MgGa2SnN4 in Pmn21 by DFT (r2SCAN) -> shear modulus 85 GPa, Young's modulus 217 GPa
hexagonal Hf4Al3 in P6/mmm, (10-13) facet by DFT (r2SCAN) -> surface energy 2.09 J/m²
tetragonal Mg24Zn7MoTe32 in P-42m by r2SCAN+rVV10 -> density 4.21 g/cm³, energy above competing phases 57 meV/atom, cohesive energy 3.05 eV/atom
tetragonal scandium tantalate in I4_1md by G0W0@r2SCAN (with r2SCAN's spin-orbit coupling added) -> calculated least direct gap by G0W0 with spin-orbit coupling 5.42 eV, calculated excess of the least direct gap over the band gap by G0W0 with spin-orbit coupling 0.26 eV